Calculated properties

Si(111) with one H on each top Si atom, etch step (*Si)SiH2(OH) + HF(g) → *SiH + SiH2F(OH)(g) (HF breaking the last Si-Si back bond), 1.15 nm² surface cell by transition-state theory on RPBE//r2SCAN+rVV10 (remark: r2SCAN+rVV10 missed its lab check on barriers) → common logarithm of the reaction frequency per free site in s⁻¹ at 25 °C, gas supplied at 1 Torr -20.5, common logarithm of the reaction frequency per free site in s⁻¹ at 250 °C, gas supplied at 1 Torr -10.7, common logarithm of the reaction frequency per free site in s⁻¹ at 600 °C, gas supplied at 1 Torr -5.3, log10 of the first-order rate constant in s⁻¹ for reaction of the adsorbed reactant at 25 °C -13.4
amorphous SiO2 with an areal fluorine density of 4.1 atoms/nm², etch step (*O)SiF3 + CF2(g) → SiF3-CF2-*O (CF2 inserting into the Si-O back bond; once the site has reacted with 1 HF), at a site with one Si that starts bonded to F at 1.56, F at 1.57, F at 1.57 and O at 1.61 Å, whose 1.61 Å bond breaks, 1.45 nm² cell by transition-state theory on HSE06-D3(BJ)//r2SCAN+rVV10 with a CCSD(T) cluster correction (remark: r2SCAN+rVV10 missed its lab check on barriers; one patch of a glass that a learned potential made; one site of one small amorphous model; the surface is metastable, as it has a lower form) → decadic logarithm of the barrier-crossing frequency per vacant site in s⁻¹ from the gas at 1 Torr and 25 °C -14.1, decadic logarithm of the barrier-crossing frequency per vacant site in s⁻¹ from the gas at 1 Torr and 250 °C -8.0, decadic logarithm of the barrier-crossing frequency per vacant site in s⁻¹ from the gas at 1 Torr and 600 °C -4.6, base-10 logarithm of the first-order rate constant in s⁻¹ for reaction of the adsorbed reactant at 25 °C -6.1, base-10 logarithm of the first-order rate constant in s⁻¹ for reaction of the adsorbed reactant at 250 °C 0.6